Simulation summary

r²SCAN gives MgRh2IrO6 (R3) a rms displacement along one axis at 298 K (Mg) of 0.068 Å, a rms displacement along one axis at 298 K (Rh) of 0.050 Å, a rms displacement along one axis at 298 K (Ir) of 0.048 Å and a rms displacement along one axis at 298 K (O) of 0.065 Å. r²SCAN predicts that Be$_2$AuPt$_3$ (P4/mmm, no. 123) has a field gradient Vzz (Au) of 3.55 ×10²¹ V/m², a field gradient's asymmetry (Au) of 0.00, a quadrupole coupling size (Au) of 46.9 MHz and a highest NQR line (Au) of 23.4 MHz. r2SCAN + SOC predicts that IrNi$_2$ (Cmcm, no. 63) has a magnetic anisotropy constant of 16.5 MJ/m³, a magnetic anisotropy energy of 1.9 meV per magnetic atom, a magnetic anisotropy field of 64 T, a magnetic hardness parameter of 7.07 and a bound on the energy product of 83 kJ/m³. r²SCAN predicts that Pd$_3$CaRb$_2$F$_{12}$ (P$\bar{1}$, no. 2) has a volume of 16 Å³/atom. r2SCAN+rVV10 predicts that FrLaHgTe3 (Cmcm) has a field gradient's asymmetry (La) of 0.17. r²SCAN predicts that CsCa(CO3)F (P-62m) (at 300 K) has a frequency below which heat is carried (50%) of 54 cm-1. r2SCAN with HSE06 band edges predicts that Nb on Al's site in Sr4AlNbO8 (P21/c) (in the growth that favours it most) (remark: further charges may be stable) has a formation energy with Fermi level at valence band top (charge +2) of -6.67 eV. HSE06 predicts that VF$_3$ (C2/c, no. 15) has a sizes of the largest moments within atomic spheres (V) of 1.54 μB. r2SCAN + SOC predicts that MoV$_2$Te$_6$ (C2/m, no. 12) has an orbital moments (spins along b, V) of 0.009 μB and an orbital moments (spins along [0.73 0 1], V) of -0.006 μB. r²SCAN gives 197Au Mössbauer spectroscopy of Ga$_{12}$AuY$_3$ (P4/mmm, no. 123) a quadrupole splitting (Au) of 0.50 mm/s, a field gradient Vzz (Au) of 4.69 ×10²¹ V/m² and a field gradient's asymmetry (Au) of 0.00. HSE06 gives AmO$_2$ (Fm$\bar{3}$m, no. 225) a theoretical least direct gap of 1.24 eV. r²SCAN gives Al$_3$Ga$_4$AuSr$_2$ (P$\bar{4}$m2, no. 115) a field gradient Vzz (Au) of -8.18 ×10²¹ V/m² and a field gradient's asymmetry (Au) of 0.00.